Computed values

3C-SiC, vanadium at the Si position, 1 out of 27 | HSE06 hybrid DFT | computed energy separation between the highest filled and lowest empty states: 1.392 eV | total spin magnetic moment of the cell: 1 μ_B | maximum atom-resolved spin moment: 1.009 μ_B
KGeH3 in Pmn21, neutral H vacancy (site 2 of 2), 40-atom supercell | HSE06 hybrid DFT | computed energy separation between the highest filled and lowest empty states: 1.764 eV | total spin magnetic moment of the cell: 1 μ_B | maximum atom-resolved spin moment: 0.070 μ_B
H4FeNBr3 in P63 | HSE06 hybrid DFT | computed energy separation between the highest filled and lowest empty states: 2.856 eV | maximum atom-resolved spin moment: 3.620 μ_B
Ba2SrBr6 in P31m, neutral Sr self-interstitial, 27-atom supercell | DFT (PBEsol) (remark: doubtful) | computed energy separation between the highest filled and lowest empty states: 0.028 eV
Cs2PbCl6 in P-3 | revM11 | computed energy separation between the highest filled and lowest empty states: 7.484 eV
enargite-type Cu3PSe4 | BLYP | computed energy separation between the highest filled and lowest empty states: 0.175 eV
Y2C3N6 in C2/m, As substituting for C (site 2 of 2), 1 in 9 | DFT (PBEsol) | computed energy separation between the highest filled and lowest empty states: 0.352 eV
CaLaAuSn in F-43m, Sb substituting for Sn, 1 in 8 | r2SCAN+rVV10 | computed energy separation between the highest filled and lowest empty states: 0.000 eV
ordered PbS0.6Se0.2Te0.2 in Imm2 | DD-r2SCANH+SOC | computed energy separation between the highest filled and lowest empty states: 0.123 eV
CuSnBi in F-43m, Sb substituting for Sn, 1 in 8 | HSE06 hybrid DFT | computed energy separation between the highest filled and lowest empty states: 0.000 eV
MnAlSi in Pnma, neutral Si antisite on the Mn site, 24-atom supercell | DFT (PBEsol) (remark: doubtful: the moment doesn't fit the electron count, so bands are partly filled on this k-mesh) | computed energy separation between the highest filled and lowest empty states: 0.000 eV
ThOI2 in R3m, Y at the Th position, 1 out of 7 | HSE06+D3(BJ) | computed energy separation between the highest filled and lowest empty states: 0.000 eV
MgZrTa2O8 in P2, N at the O position (site 2 of 4), 1 out of 16 | r2SCAN meta-GGA | computed energy separation between the highest filled and lowest empty states: 1.288 eV
NaSrLaBr6 in P3, neutral H interstitial, 27-atom supercell | HSE06 hybrid DFT | computed energy separation between the highest filled and lowest empty states: 2.638 eV | total spin magnetic moment of the cell: 1 μ_B
WO3 in Pm-3m, Re at the W position, 1 out of 8 | DFT-LDA | computed energy separation between the highest filled and lowest empty states: 0.000 eV
ordered Hg0.75Zn0.25Te in Amm2 | r2SCAN+D3(BJ) | computed energy separation between the highest filled and lowest empty states: 0.000 eV